DFT results

At the RPA@r2SCAN level, AgSbS2 (P4mm, no. 99) shows an E_f of -0.25 eV atom⁻¹. As measured, AgSbS2 (phase not stated) has a formation enthalpy of -103 kJ/mol (298 K, EMF).
According to r2SCAN50, HfZrSeO5 (Pm, no. 6) (uniaxial strain ε = -0.5% along [010]) has a calculated minimum direct band gap of 4.509 eV.
At the B3LYP level, Mg2SnCdS4 (C2/m, no. 12) shows a calculated bandgap energy of 1.73 eV.
At the HSE06+D3 level, C6H6S6 (P21/c, no. 14) (3 GPa) shows a calculated bandgap energy of 3.35 eV.
At the rev-vdW-DF2 level, MgGa2SnO6 (P-3m1, no. 164) shows a calculated minimum direct band gap of 0.447 eV.
At the SevenNet-0 (machine-learned potential) level, USb2 (P4/nmm, no. 129) (uniaxial strain ε = +0.5% along [100]) shows an E_strained − E_unstrained of 0.047 meV per atom and a uniaxial stress σ (positive in tension) of 0.124 GPa.
At the WC level, ZrIr2Co (P4/mmm, no. 123) (-1.2% isotropic strain within the (100) plane) (remark: doubtful: the average over energy may be far from the value at the Fermi level itself, and can even change the other way) shows a density of electronic states g(E) within roughly 0.2 eV on either side of the Fermi level of 0.927 states/eV per atom.
At the BEEF-vdW level, SrBi2TiO6 (R3, no. 146) shows a mh* (harmonic average over directions) of 3.010 m0 and a median energy of optical transitions of 5.532 eV.
According to r2SCAN meta-GGA, Hf2Zr2CN3 (P3m1) (+3% biaxial strain in the (0001) plane) has an out-of-plane strain ε⊥ for the (0001) orientation of -0.972 %.
According to r2SCAN meta-GGA, CuNiO2 (Pmmm) (-0.5% uniaxial strain along [010]) has a volume per atom of 10.1 Å³/atom.
At the SevenNet-0 (machine-learned potential) level, CoRu7 (Fm-3m, no. 225) shows an E_f of 0.08 eV atom⁻¹.
At the r2SCAN meta-GGA level, VCr (Imma, no. 74) shows a volume per atom of 12.2 Å³/atom.